Relaxed structures from a DFT study of interstitial O near the interface of amorphous HfO2 on amorphous In2O3

They can include metastable forms and reference structures, such as a clean host or a free molecule. Learned potentials proposed many of the starting structures, and made any amorphous part.

A periodic cell (Hf40In52O159, charge +2), relaxed in r2SCAN:
251
Lattice="11 0 0 0 11 0 0 0 26.2338" pbc="T T T"
Hf 7.725 8.147 0.196
Hf 5.649 5.462 0.317
O 9.537 7.175 0.259
O 5.834 9.474 0.257
O 10.981 4.599 0.39
In 1.832 5.684 0.478
O 3.938 6.415 0.501
O 1.037 0.866 0.576
In 9.822 0.258 0.658
O 7.715 0.919 0.751
O 2.698 3.692 1
O 2.76 9.691 1.108
In 4.275 8.291 1.31
In 5.71 0.36 1.378
In 0.728 2.936 1.408
O 3.764 1.291 1.585
O 6.551 7.153 1.604
O 8.671 9.39 1.622
In 10.75 8.327 1.843
O 9.872 2.032 1.932
O 1.52 7.199 2.014
In 7.892 2.903 2.053
O 5.611 4.597 2.106
In 2.098 0.174 2.443
O 6.09 2.017 2.654
In 4.194 3.086 2.673
O 0.924 4.721 2.926
O 0.208 10.157 3.023
O 8.179 4.713 3.201
O 5.618 10.2 3.218
O 1.308 1.962 3.305
O 4.305 7.472 3.323
In 7.497 9.254 3.277
In 6.334 6.041 3.458
In 10.104 5.393 3.608
In 2.378 6.431 3.709
O 10.009 7.503 3.7
In 10.259 1.537 3.98
O 8.236 2.041 4.129
O 3.5 4.547 4.13
O 7.085 7.674 4.46
O 2.672 10.57 4.483
In 6.32 0.961 4.565
O 4.292 2.032 4.622
In 1.599 3.599 4.634
In 4.245 9.049 4.767
O 7.918 10.45 4.931
O 10.432 3.501 4.996
In 0.776 9.567 4.974
O 2.251 8.051 5.176
In 8.125 3.738 5.405
O 6.312 5.103 5.429
O 1.353 5.615 5.524
In 8.87 7.641 5.567
O 10.752 0.489 5.695
O 9.195 5.619 5.697
In 4.729 3.726 5.824
In 3.263 0.862 6.104
O 5.108 10.663 6.086
O 6.549 2.45 6.152
O 1.914 2.561 6.414
O 10.336 8.919 6.453
O 4.579 7.912 6.599
In 9.008 10.649 6.652
In 10.806 4.951 6.81
In 2.648 6.754 6.894
In 5.953 6.357 7.197
O 7.543 7.931 7.17
O 4.117 5.189 7.279
In 0.497 1.502 7.517
O 4.211 2.338 7.529
O 8.755 2.944 7.46
O 1.95 10.853 7.595
In 5.732 9.403 7.779
In 6.095 1.521 7.936
O 10.188 3.173 7.869
O 1.485 4.99 8.122
O 7.433 10.855 8.077
O 10.163 0.139 8.412
O 1.511 7.667 8.365
In 0.404 9.373 8.525
In 2.951 3.639 8.561
O 9.764 5.928 8.559
O 7.106 5.236 8.709
O 4.768 10.955 8.976
In 8.144 7.267 9.082
O 5.885 7.764 9.083
O 1.566 2.107 9.418
In 8.946 4.06 9.504
In 2.757 0.295 9.581
In 0.625 6.18 9.563
O 9.608 8.812 9.61
O 6.425 2.397 9.777
In 8.66 10.879 9.966
In 5.938 4.404 10.248
O 3.851 4.279 10.314
O 1.419 9.924 10.38
O 9.31 1.973 10.591
O 10.825 4.511 10.617
In 5.609 0.768 10.88
O 6.735 10 10.864
In 0.314 2.55 11.13
In 5.624 8.052 11.125
O 3.526 7.403 11.239
O 7.917 7.382 11.175
O 3.635 0.976 11.374
O 7.874 4.356 11.354
O 0.538 7.085 11.412
O 5.736 5.939 11.689
In 9.736 8.304 11.727
In 2.005 8.618 11.899
O 9.119 10.334 11.98
In 3.731 5.479 12.114
O 6.76 1.185 12.53
In 8.268 2.614 12.455
O 1.846 4.362 12.626
O 1.056 1.525 12.816
In 10.957 5.492 12.761
In 7.575 5.999 12.753
In 3.197 2.148 13.006
O 10.246 3.585 13.013
O 4.584 3.671 13.13
O 5.864 8.624 13.164
In 7.207 10.235 13.169
O 0.239 8.954 13.256
O 9.445 6.85 13.365
O 3.183 9.082 13.554
In 10.3 10.768 13.623
O 9.294 1.535 14.039
O 1.856 3.858 14.033
O 7.265 3.462 14.232
O 3.984 6.133 14.176
O 3.683 0.985 14.633
Hf 0.133 2.549 14.566
O 6.67 6.009 14.603
O 8.826 9.376 14.575
O 0.727 6.25 14.674
Hf 4.585 8.125 14.743
In 2.268 10.411 14.834
Hf 5.448 4.271 14.859
Hf 10.472 7.907 15.12
O 6.922 0.321 15.151
O 0.507 0.483 15.193
Hf 2.458 5.595 15.556
Hf 7.965 2.152 15.653
O 9.748 3.526 15.713
O 1.238 8.735 15.672
O 6.305 8.457 15.791
O 3.571 3.907 15.91
O 3.896 9.734 16.092
Hf 4.956 0.616 16.223
O 9.197 6.454 16.213
O 5.905 2.588 16.271
O 3.403 7.195 16.368
O 1.024 2.472 16.493
Hf 7.161 6.805 16.494
Hf 8.082 10.008 16.479
O 9.189 0.751 16.591
O 5.724 5.327 16.75
O 9.992 9.153 16.814
Hf 9.41 4.69 17.29
Hf 0.151 0.849 17.407
O 1.754 5.089 17.371
Hf 2.28 8.535 17.403
O 8.057 3.182 17.499
O 6.283 10.71 17.489
O 3.679 1.168 17.637
Hf 2.604 3.168 17.658
O 7.813 8.329 17.795
O 1.488 10.42 17.839
Hf 6.28 3.963 18.053
O 0.685 7.486 18.121
O 7.687 5.585 18.266
O 4.422 3.446 18.559
O 10.639 4.45 18.777
Hf 9.933 8.608 18.811
O 8.526 10.349 18.79
O 1.509 1.713 18.91
O 10.095 1.585 19.031
Hf 6.595 9.666 19.136
O 3.164 9.075 19.196
Hf 2.947 0.173 19.381
Hf 1.22 5.842 19.381
O 5.834 7.84 19.36
O 3.153 6.305 19.55
O 2.152 3.913 19.642
O 9.08 7.189 19.9
O 4.976 10.708 19.918
Hf 0.249 2.945 20.148
O 6.146 4.469 20.101
Hf 7.159 6.407 20.22
O 10.523 9.911 20.231
Hf 8.963 0.595 20.415
Hf 4.107 3.674 20.537
Hf 4.04 7.69 20.503
O 7.219 1.804 20.58
O 0.52 7.429 20.635
O 3.684 1.706 20.767
O 7.22 10.251 21.042
O 0.293 4.913 21.181
O 1.932 10.778 21.198
O 9.592 2.486 21.345
O 8.442 5.135 21.289
Hf 5.645 0.779 21.537
O 5.486 6.657 21.492
Hf 0.859 9.112 21.712
Hf 7.464 3.49 21.836
Hf 9.918 6.532 21.837
O 1.108 2.474 21.988
O 3.209 4.732 21.982
O 7.808 7.598 21.978
O 2.799 8.09 22.031
O 5.383 2.848 22.153
O 9.345 0.125 22.365
O 10.026 8.528 22.622
O 4.264 10.935 22.724
Hf 2.479 1.07 22.823
Hf 8.065 9.561 22.876
Hf 1.334 4.447 23.02
O 6.466 4.792 23.192
O 0.678 6.468 23.191
Hf 10.237 1.784 23.297
Hf 6.482 6.819 23.361
O 6.797 0.34 23.504
O 8.227 2.803 23.532
Hf 4.454 4.406 23.618
O 6.168 8.85 23.618
O 0.823 0.607 23.835
O 2.994 2.835 23.811
O 1.173 9.057 23.797
O 9.242 6.286 23.885
O 4.561 6.448 23.939
O 10.771 3.656 24
Hf 2.636 7.329 23.983
O 2.506 5.239 24.516
Hf 5.036 10.316 24.524
Hf 10.486 7.885 24.668
O 8.594 9.015 24.779
O 3.145 0.439 24.862
O 3.538 8.916 24.926
O 9.357 1.133 25.035
Hf 7.431 1.785 25.105
In 9.399 4.745 25.301
O 6.914 6.567 25.382
O 4.987 3.875 25.507
Hf 1.773 10.107 25.539
O 5.487 1.131 25.575
O 1.295 7.402 25.587
In 3.531 2.255 25.87
O 7.808 3.653 26.206
O 10.875 9.52 26.218

A periodic cell (Hf40In52O159), relaxed in r2SCAN:
251
Lattice="11 0 0 0 11 0 0 0 26.2338" pbc="T T T"
Hf 7.729 8.139 0.191
Hf 5.624 5.467 0.304
O 9.536 7.165 0.26
O 5.839 9.475 0.256
O 10.972 4.587 0.389
In 1.823 5.676 0.491
O 3.921 6.425 0.506
O 1.042 0.85 0.576
In 9.83 0.244 0.66
O 7.719 0.899 0.753
O 2.695 3.681 0.992
O 2.775 9.679 1.112
In 4.3 8.287 1.342
In 5.71 0.356 1.383
In 0.727 2.924 1.409
O 3.76 1.282 1.586
O 6.52 7.168 1.599
O 8.671 9.38 1.622
In 10.749 8.317 1.849
O 9.873 2.014 1.93
In 7.893 2.891 2.043
O 1.521 7.194 2.025
O 5.595 4.604 2.092
In 2.1 0.16 2.448
O 6.086 2.018 2.646
In 4.19 3.079 2.671
O 0.93 4.713 2.905
O 0.215 10.139 3.026
O 8.174 4.715 3.154
O 5.619 10.192 3.216
O 1.308 1.95 3.297
O 4.303 7.472 3.349
In 7.506 9.257 3.286
In 6.344 6.032 3.451
In 10.102 5.374 3.588
In 2.378 6.431 3.725
O 9.994 7.485 3.685
In 10.252 1.531 3.986
O 8.223 2.043 4.113
O 3.494 4.537 4.117
O 7.091 7.669 4.452
O 2.674 10.566 4.491
In 6.312 0.959 4.577
O 4.294 2.022 4.615
In 1.59 3.594 4.63
In 4.245 9.045 4.804
O 10.424 3.496 4.946
O 7.924 10.465 4.924
In 0.777 9.576 4.995
O 2.249 8.05 5.195
In 8.117 3.729 5.398
O 6.322 5.097 5.417
O 1.345 5.614 5.508
O 9.189 5.597 5.648
In 8.871 7.618 5.576
O 10.741 0.479 5.695
In 4.734 3.722 5.816
In 3.26 0.86 6.125
O 5.103 10.66 6.101
O 6.547 2.436 6.162
O 1.898 2.54 6.39
O 10.332 8.905 6.441
O 4.575 7.933 6.638
In 8.997 10.622 6.67
In 10.802 4.989 6.808
In 2.638 6.754 6.922
O 4.12 5.209 7.214
In 5.954 6.365 7.216
O 7.545 7.933 7.164
O 8.763 2.913 7.408
In 0.493 1.494 7.535
O 4.208 2.345 7.505
O 1.952 10.859 7.623
O 10.19 3.177 7.801
In 5.707 9.416 7.849
In 6.077 1.518 7.968
O 1.5 5.003 8.108
O 7.415 10.844 8.078
O 10.151 0.122 8.408
O 9.802 6.014 8.443
O 1.519 7.667 8.401
In 2.957 3.644 8.561
In 0.417 9.373 8.569
O 7.163 5.23 8.68
O 4.737 10.989 9.014
In 8.183 7.271 9.079
O 5.918 7.747 9.101
O 1.549 2.147 9.386
In 8.901 3.996 9.452
In 0.609 6.144 9.587
O 9.623 8.816 9.638
In 2.736 0.358 9.652
O 6.469 2.38 9.787
In 8.642 10.898 10
O 4.008 4.391 10.126
In 6.017 4.425 10.268
O 1.427 9.943 10.408
O 10.616 4.548 10.51
O 9.35 1.95 10.579
O 6.693 10.039 10.864
In 5.55 0.829 10.969
In 0.381 2.726 11.151
O 3.579 7.437 11.233
O 7.937 7.368 11.182
In 5.673 8.036 11.169
O 7.871 4.327 11.345
O 3.575 1.172 11.41
O 0.589 7.066 11.43
O 5.761 5.937 11.745
In 9.77 8.251 11.758
O 1.908 4.283 11.908
In 2.027 8.602 11.897
In 3.691 5.445 11.998
O 9.109 10.287 11.993
In 8.326 2.61 12.444
O 6.808 1.191 12.535
O 0.928 1.48 12.829
In 0.238 5.395 12.837
In 7.671 5.943 12.757
O 10.243 3.594 12.994
In 2.956 2.429 13.053
O 4.575 3.706 13.117
O 5.868 8.665 13.196
O 0.247 9.001 13.247
In 7.243 10.246 13.189
O 9.549 6.78 13.355
In 10.418 10.9 13.474
O 3.173 9.1 13.555
O 9.234 1.517 14.058
O 7.249 3.498 14.206
O 3.98 6.104 14.161
O 1.61 3.839 14.425
O 3.638 1.095 14.603
O 6.721 6.042 14.594
O 0.814 6.395 14.65
O 8.831 9.356 14.615
Hf 0.115 2.593 14.67
Hf 4.558 8.11 14.733
Hf 5.441 4.317 14.815
In 2.276 10.482 14.797
O 6.888 0.328 15.149
Hf 10.492 7.965 15.087
O 0.496 0.499 15.228
Hf 2.446 5.501 15.52
Hf 7.939 2.188 15.635
O 9.679 3.591 15.705
O 1.227 8.818 15.675
O 6.246 8.449 15.832
O 3.645 3.885 15.965
O 3.887 9.768 16.058
Hf 4.931 0.642 16.166
O 9.245 6.513 16.247
O 5.911 2.602 16.267
O 3.379 7.191 16.342
Hf 7.173 6.83 16.464
Hf 8.082 10.047 16.466
O 9.13 0.801 16.618
O 0.876 2.421 16.689
O 5.729 5.371 16.732
O 10.05 9.327 16.879
Hf 9.402 4.721 17.305
Hf 0.082 0.734 17.437
O 1.746 5.061 17.37
Hf 2.28 8.527 17.36
O 8.039 3.217 17.512
O 6.258 10.722 17.48
O 3.661 1.166 17.621
Hf 2.585 3.118 17.639
O 7.854 8.361 17.776
O 1.534 10.402 17.877
Hf 6.249 3.984 18.015
O 0.683 7.48 18.115
O 7.676 5.613 18.26
O 4.415 3.418 18.569
O 10.62 4.454 18.805
Hf 9.93 8.61 18.795
O 8.501 10.368 18.827
O 1.504 1.643 19.005
O 10.072 1.569 19.058
Hf 6.585 9.678 19.114
O 3.186 9.028 19.186
Hf 2.936 0.147 19.361
Hf 1.228 5.819 19.354
O 5.852 7.836 19.366
O 2.138 3.882 19.631
O 3.176 6.235 19.583
O 9.088 7.176 19.902
O 4.973 10.717 19.909
Hf 0.249 2.919 20.137
O 6.147 4.464 20.092
Hf 7.165 6.398 20.203
O 10.532 9.893 20.228
Hf 8.947 0.594 20.433
Hf 4.098 3.671 20.525
Hf 4.043 7.662 20.491
O 7.216 1.796 20.601
O 0.539 7.403 20.638
O 3.687 1.7 20.791
O 7.192 10.243 21.061
O 0.303 4.9 21.194
O 1.957 10.738 21.218
O 8.441 5.129 21.298
O 9.589 2.483 21.363
Hf 5.626 0.777 21.522
O 5.496 6.64 21.5
Hf 0.868 9.087 21.705
Hf 7.465 3.484 21.837
Hf 9.927 6.518 21.823
O 1.1 2.454 22
O 3.202 4.716 21.992
O 7.813 7.596 21.981
O 2.813 8.058 22.036
O 5.385 2.852 22.157
O 9.346 0.109 22.377
O 10.034 8.513 22.621
O 4.279 10.924 22.734
Hf 2.482 1.05 22.816
Hf 8.061 9.548 22.872
Hf 1.333 4.434 23.017
O 6.478 4.776 23.211
O 0.675 6.456 23.205
Hf 10.246 1.773 23.296
Hf 6.496 6.801 23.355
O 6.81 0.316 23.537
O 8.227 2.787 23.536
Hf 4.459 4.386 23.612
O 6.173 8.828 23.638
O 0.828 0.59 23.838
O 3.001 2.815 23.814
O 1.18 9.037 23.798
O 9.238 6.273 23.882
O 10.773 3.641 24.008
O 4.574 6.426 23.957
Hf 2.646 7.309 23.987
O 2.505 5.224 24.519
Hf 5.046 10.303 24.533
Hf 10.491 7.867 24.662
O 8.602 9.004 24.78
O 3.15 0.42 24.866
O 3.543 8.902 24.923
O 9.37 1.123 25.041
Hf 7.438 1.758 25.101
In 9.392 4.727 25.293
O 6.921 6.553 25.389
O 4.978 3.869 25.51
Hf 1.782 10.084 25.539
O 5.485 1.129 25.582
O 1.297 7.391 25.592
In 3.529 2.241 25.869
O 7.812 3.629 26.2
O 10.882 9.505 26.221

A periodic cell (Hf40In52O159, charge +2), relaxed in HSE06:
251
Lattice="11 0 0 0 11 0 0 0 26.2338" pbc="T T T"
O 7.848 3.614 0.007
O 10.859 9.503 0.018
Hf 7.719 8.104 0.241
O 9.535 7.158 0.288
O 5.785 9.416 0.332
O 0.002 4.54 0.428
Hf 5.67 5.438 0.362
In 1.829 5.64 0.479
O 3.948 6.366 0.521
In 9.813 0.231 0.65
O 1.03 0.856 0.588
O 7.722 0.874 0.767
O 2.718 3.646 1.006
O 2.692 9.711 1.094
In 4.131 8.274 1.253
In 5.724 0.314 1.423
In 0.758 2.891 1.433
O 3.786 1.259 1.622
O 6.66 6.998 1.622
O 8.646 9.328 1.695
O 9.906 1.956 1.945
In 10.751 8.282 1.868
O 1.54 7.183 1.993
In 7.94 2.824 2.078
O 5.637 4.541 2.143
In 2.097 0.15 2.458
O 6.118 1.978 2.684
In 4.215 3.05 2.7
O 1.038 4.733 2.946
O 0.229 10.107 3.065
O 8.32 4.62 3.208
O 1.357 1.932 3.325
O 4.24 7.581 3.261
O 5.654 10.204 3.308
In 6.593 5.887 3.436
In 7.49 9.197 3.357
In 10.223 5.316 3.706
In 2.429 6.405 3.676
O 10.095 7.413 3.756
In 10.301 1.435 3.971
O 8.273 1.949 4.142
O 3.52 4.526 4.16
O 7.204 7.549 4.472
O 2.664 10.54 4.536
In 6.356 0.943 4.59
O 4.304 2.025 4.664
In 1.626 3.584 4.662
O 10.469 3.41 4.842
In 4.236 9.059 4.757
In 0.781 9.504 5.004
O 7.891 10.383 4.996
O 2.249 7.973 5.173
O 6.432 5.014 5.405
In 8.306 3.606 5.466
O 1.286 5.518 5.629
In 8.965 7.489 5.611
O 10.721 0.396 5.704
In 4.818 3.718 5.806
O 9.312 5.484 5.836
In 3.18 0.88 6.125
O 6.677 2.423 6.211
O 5.104 10.753 6.186
O 1.779 2.611 6.514
O 4.661 7.947 6.545
O 10.383 8.816 6.496
In 9.004 10.484 6.684
In 2.629 6.703 6.862
In 10.876 4.761 7.055
In 6.015 6.339 7.072
O 4.173 5.222 7.178
O 7.615 7.813 7.196
O 9.61 3.014 7.427
In 0.306 1.52 7.533
O 4.188 2.344 7.456
O 1.89 10.933 7.62
In 5.963 1.309 7.791
In 5.69 9.337 7.831
O 7.409 10.741 8.085
O 1.592 5.101 8.283
O 10.129 0.034 8.418
O 1.767 7.761 8.426
In 2.926 3.579 8.508
O 7.191 5.163 8.596
O 9.934 6.121 8.562
In 0.388 9.268 8.602
O 4.701 10.922 8.975
In 8.102 7.202 9.144
O 5.872 7.684 9.108
In 8.491 3.338 9.229
O 1.462 2.163 9.394
O 6.541 2.383 9.52
In 2.669 0.335 9.581
O 10.373 4.243 9.69
O 9.56 8.77 9.666
O 10.35 5.63 9.822
In 1.7 6.331 9.979
In 8.646 10.751 10.01
O 3.954 4.311 10.145
In 5.952 4.515 10.159
O 1.417 9.926 10.406
O 9.31 1.826 10.566
In 5.625 0.778 10.777
O 6.677 9.97 10.822
In 0.389 2.865 11.118
O 7.774 4.256 11.239
O 3.316 7.286 11.162
O 7.865 7.318 11.213
In 5.646 7.995 11.158
O 3.669 1.099 11.259
O 1.653 4.755 11.514
O 0.528 7.21 11.492
O 5.681 5.926 11.725
In 9.697 8.226 11.798
In 1.926 8.701 12.003
In 3.672 5.358 12.113
O 9.019 10.243 12.056
O 6.746 1.186 12.424
In 8.277 2.601 12.385
O 10.231 3.708 12.734
In 7.641 5.838 12.738
O 1.111 1.737 12.777
In 3.159 2.115 12.977
In 0.229 5.545 12.975
O 4.444 3.669 13.141
O 5.743 8.685 13.136
In 7.11 10.252 13.165
O 0.162 9.041 13.347
O 9.479 6.759 13.37
O 3.127 9.138 13.569
In 10.164 10.805 13.702
O 9.283 1.638 13.977
O 7.194 3.479 14.137
O 3.959 6.116 14.169
O 1.49 4.122 14.255
O 3.684 0.995 14.606
Hf 0.168 2.677 14.55
O 6.703 5.999 14.576
O 8.758 9.382 14.639
Hf 5.406 4.314 14.845
O 0.781 6.521 14.764
Hf 4.504 8.14 14.771
In 2.239 10.477 14.873
O 6.896 0.363 15.118
O 0.499 0.577 15.131
Hf 10.458 8.012 15.178
Hf 2.414 5.542 15.55
Hf 7.951 2.229 15.592
O 9.687 3.638 15.616
O 1.195 8.891 15.746
O 6.224 8.447 15.771
O 3.575 3.889 15.921
O 3.875 9.778 16.089
Hf 4.937 0.65 16.215
O 5.905 2.628 16.244
O 9.197 6.525 16.247
O 3.337 7.238 16.336
O 9.152 0.821 16.547
Hf 7.144 6.837 16.459
Hf 8.05 10.079 16.499
O 0.924 2.479 16.559
O 5.703 5.357 16.715
O 9.988 9.299 16.88
Hf 9.398 4.733 17.266
Hf 0.1 0.839 17.412
O 8.04 3.239 17.447
O 1.734 5.087 17.382
Hf 2.249 8.554 17.417
O 6.255 10.739 17.478
O 3.651 1.193 17.624
Hf 2.573 3.16 17.657
O 7.782 8.378 17.76
O 1.486 10.451 17.889
Hf 6.255 3.996 18.024
O 0.64 7.505 18.118
O 7.653 5.617 18.244
O 4.404 3.461 18.56
O 10.605 4.461 18.772
Hf 9.903 8.63 18.831
O 8.481 10.384 18.808
O 1.489 1.721 18.933
O 10.072 1.579 19.041
Hf 6.564 9.691 19.139
O 3.168 9.098 19.195
Hf 2.917 0.189 19.387
Hf 1.19 5.846 19.37
O 5.824 7.865 19.383
O 3.108 6.345 19.542
O 2.133 3.924 19.642
O 9.017 7.225 19.916
O 4.968 10.746 19.919
Hf 0.229 2.951 20.144
O 6.135 4.469 20.088
Hf 7.131 6.41 20.229
O 10.485 9.919 20.255
Hf 8.947 0.596 20.442
Hf 4.093 3.671 20.535
Hf 4.01 7.708 20.503
O 7.21 1.804 20.622
O 0.461 7.439 20.626
O 3.66 1.711 20.795
O 7.197 10.245 21.063
O 0.27 4.911 21.176
O 1.911 10.77 21.213
O 8.421 5.136 21.291
O 9.593 2.467 21.36
O 5.454 6.665 21.484
Hf 5.635 0.781 21.553
Hf 0.829 9.108 21.728
Hf 9.89 6.532 21.848
Hf 7.436 3.501 21.857
O 1.093 2.476 21.996
O 3.193 4.716 21.984
O 7.785 7.574 22.03
O 2.76 8.105 22.027
O 5.37 2.854 22.153
O 9.324 0.113 22.393
O 10 8.513 22.645
O 4.257 10.938 22.745
Hf 2.477 1.081 22.819
Hf 8.043 9.551 22.904
Hf 1.317 4.443 23.006
O 6.432 4.806 23.188
O 0.694 6.471 23.152
Hf 10.226 1.778 23.303
Hf 6.408 6.832 23.369
O 6.779 0.332 23.538
O 8.206 2.788 23.543
Hf 4.423 4.402 23.634
O 6.137 8.861 23.632
O 0.825 0.605 23.844
O 3.002 2.824 23.824
O 1.134 9.046 23.821
O 9.297 6.244 23.928
O 4.498 6.454 23.917
O 10.769 3.642 24.009
Hf 2.585 7.322 23.981
O 2.484 5.22 24.513
Hf 5.01 10.309 24.547
Hf 10.462 7.865 24.691
O 8.568 8.983 24.806
O 3.146 0.451 24.874
O 9.352 1.123 25.045
O 3.491 8.918 24.951
Hf 7.43 1.765 25.122
In 9.432 4.705 25.336
O 6.862 6.575 25.378
O 5.012 3.86 25.508
Hf 1.731 10.153 25.524
O 5.495 1.092 25.625
O 1.256 7.332 25.583
In 3.571 2.24 25.89

A periodic cell (Hf40In52O159, charge +2), relaxed in HSE06:
251
Lattice="11 0 0 0 11 0 0 0 26.2338" pbc="T T T"
O 7.833 3.648 0.012
O 10.87 9.505 0.008
Hf 7.729 8.109 0.232
O 9.549 7.162 0.283
O 5.792 9.414 0.323
O 0.006 4.558 0.44
Hf 5.711 5.422 0.352
In 1.857 5.639 0.465
O 3.984 6.357 0.501
O 1.029 0.857 0.588
In 9.816 0.236 0.654
O 7.725 0.882 0.753
O 2.715 3.653 1.004
O 2.715 9.712 1.091
In 4.139 8.257 1.249
In 5.723 0.318 1.406
In 0.757 2.896 1.427
O 3.783 1.267 1.611
O 6.683 6.996 1.603
O 8.67 9.354 1.663
In 10.792 8.277 1.849
O 9.899 1.98 1.945
O 1.599 7.183 1.986
In 7.933 2.856 2.072
O 5.637 4.557 2.148
In 2.101 0.16 2.453
O 6.123 1.987 2.648
In 4.221 3.056 2.693
O 1.024 4.745 2.974
O 0.264 10.078 3.046
O 1.338 1.947 3.317
O 8.264 4.665 3.252
O 4.321 7.525 3.269
In 7.539 9.255 3.334
O 5.679 10.215 3.287
In 6.474 5.979 3.45
In 10.193 5.329 3.68
In 2.441 6.399 3.69
O 10.097 7.419 3.727
In 10.293 1.512 3.995
O 8.268 1.997 4.124
O 3.528 4.527 4.157
O 7.192 7.624 4.459
O 2.706 10.543 4.504
In 6.363 0.966 4.565
O 4.331 2.03 4.63
In 1.62 3.587 4.678
In 4.286 9.057 4.737
O 10.452 3.469 4.899
In 0.822 9.521 4.988
O 7.946 10.431 4.975
O 2.3 8 5.15
In 8.216 3.708 5.394
O 6.396 5.085 5.419
O 1.402 5.559 5.641
In 8.951 7.557 5.579
O 10.782 0.434 5.693
In 4.793 3.733 5.809
O 9.317 5.559 5.867
In 3.283 0.857 6.098
O 6.604 2.459 6.134
O 5.15 10.709 6.141
O 1.921 2.524 6.433
O 10.39 8.857 6.462
O 4.672 7.946 6.555
In 9.06 10.574 6.666
In 2.74 6.764 6.867
In 10.938 5.006 7.039
In 6.029 6.364 7.138
O 4.197 5.222 7.244
O 7.653 7.809 7.221
O 8.876 2.855 7.381
In 0.527 1.426 7.535
O 4.254 2.342 7.471
O 1.999 10.843 7.626
In 6.074 1.41 7.821
O 10.258 3.118 7.755
In 5.744 9.389 7.816
O 7.462 10.799 8.059
O 1.585 4.966 8.324
O 1.608 7.637 8.346
O 10.195 0.053 8.421
In 2.987 3.539 8.544
In 0.408 9.264 8.592
O 7.177 5.233 8.672
O 10.06 5.954 8.839
O 4.775 10.972 8.967
In 8.234 7.152 9.129
O 5.868 7.747 9.091
O 1.55 2.099 9.429
In 8.504 3.519 9.408
In 2.744 0.269 9.618
O 6.568 2.432 9.586
O 9.575 8.783 9.648
O 9.992 4.944 9.892
In 1.435 6.225 9.936
In 8.691 10.786 9.975
O 3.959 4.169 10.239
In 5.913 4.561 10.207
O 1.457 9.857 10.389
O 9.385 1.952 10.588
In 5.661 0.828 10.792
O 6.752 10.036 10.8
In 0.384 2.83 11.101
O 3.09 7.129 11.075
In 5.777 8.069 11.123
O 7.866 7.322 11.191
O 3.701 1 11.325
O 7.659 4.272 11.373
O 1.544 4.657 11.476
O 0.369 7.127 11.461
O 5.609 6.023 11.712
In 9.651 8.258 11.807
In 1.882 8.584 11.979
O 9.065 10.305 12.021
In 3.598 5.344 12.081
O 6.762 1.211 12.459
In 8.275 2.627 12.459
O 10.201 3.677 12.745
O 1.089 1.7 12.778
In 7.57 5.896 12.768
In 0.14 5.519 12.949
In 3.147 2.103 12.973
O 4.42 3.674 13.139
O 5.77 8.728 13.107
In 7.146 10.292 13.189
O 0.162 9.016 13.312
O 9.412 6.79 13.401
O 3.119 9.054 13.533
In 10.22 10.821 13.67
O 9.277 1.618 14.016
O 3.904 6.103 14.14
O 7.186 3.497 14.206
O 1.477 4.104 14.234
O 3.677 0.975 14.599
Hf 0.166 2.664 14.558
O 6.591 6.042 14.574
O 8.769 9.421 14.604
O 0.735 6.493 14.735
Hf 4.523 8.101 14.735
In 2.25 10.431 14.819
Hf 5.372 4.302 14.855
O 6.89 0.364 15.136
O 0.522 0.56 15.135
Hf 10.425 7.996 15.157
Hf 2.382 5.537 15.525
Hf 7.944 2.213 15.629
O 9.686 3.625 15.635
O 6.242 8.461 15.75
O 1.176 8.874 15.72
O 3.555 3.886 15.916
O 3.871 9.75 16.059
Hf 4.925 0.629 16.214
O 9.153 6.506 16.233
O 5.888 2.607 16.272
O 3.335 7.223 16.311
Hf 7.119 6.835 16.477
Hf 8.041 10.06 16.496
O 9.154 0.797 16.567
O 0.923 2.477 16.558
O 5.693 5.338 16.726
O 9.955 9.235 16.861
Hf 9.384 4.726 17.273
Hf 0.104 0.839 17.413
O 1.725 5.082 17.374
Hf 2.247 8.549 17.385
O 8.038 3.224 17.473
O 6.248 10.727 17.483
O 3.639 1.172 17.621
Hf 2.566 3.159 17.656
O 7.754 8.366 17.766
O 1.461 10.431 17.892
Hf 6.245 3.977 18.032
O 0.646 7.496 18.105
O 7.641 5.606 18.252
O 4.394 3.445 18.561
O 10.6 4.46 18.773
Hf 9.914 8.619 18.834
O 8.486 10.365 18.805
O 1.487 1.716 18.931
O 10.072 1.577 19.043
Hf 6.564 9.68 19.139
O 3.165 9.086 19.171
Hf 2.912 0.177 19.381
Hf 1.19 5.843 19.36
O 5.816 7.855 19.374
O 3.11 6.328 19.542
O 2.126 3.92 19.639
O 9.014 7.221 19.909
O 4.96 10.728 19.924
Hf 0.225 2.95 20.143
O 6.123 4.462 20.093
Hf 7.126 6.403 20.227
O 10.486 9.918 20.255
Hf 8.946 0.59 20.438
Hf 4.087 3.665 20.535
Hf 4.005 7.705 20.489
O 7.208 1.8 20.618
O 0.454 7.441 20.61
O 3.659 1.703 20.792
O 7.198 10.244 21.061
O 0.267 4.91 21.176
O 1.913 10.767 21.21
O 8.418 5.133 21.286
O 9.589 2.466 21.36
Hf 5.631 0.776 21.547
O 5.451 6.668 21.477
Hf 0.83 9.105 21.722
Hf 9.89 6.529 21.843
Hf 7.434 3.497 21.855
O 1.092 2.476 21.994
O 3.191 4.713 21.983
O 7.787 7.571 22.025
O 2.759 8.105 22.014
O 5.367 2.849 22.154
O 9.326 0.114 22.39
O 10.003 8.511 22.637
O 4.259 10.937 22.745
Hf 2.478 1.079 22.816
Hf 8.048 9.55 22.899
Hf 1.318 4.443 23.003
O 0.704 6.475 23.142
O 6.429 4.807 23.182
Hf 10.228 1.78 23.302
Hf 6.402 6.835 23.36
O 6.786 0.334 23.539
O 8.208 2.796 23.545
Hf 4.424 4.401 23.631
O 6.142 8.863 23.626
O 0.825 0.605 23.839
O 2.998 2.824 23.822
O 1.139 9.047 23.814
O 9.311 6.244 23.923
O 4.495 6.454 23.903
O 10.774 3.642 24.016
Hf 2.589 7.323 23.969
O 2.486 5.22 24.511
Hf 5.013 10.308 24.544
Hf 10.47 7.87 24.683
O 8.58 8.985 24.797
O 3.146 0.452 24.87
O 3.495 8.917 24.94
O 9.357 1.133 25.046
Hf 7.43 1.765 25.116
In 9.441 4.715 25.338
O 6.878 6.58 25.361
O 5.016 3.854 25.503
Hf 1.74 10.148 25.522
O 5.493 1.093 25.616
O 1.266 7.336 25.581
In 3.569 2.242 25.885
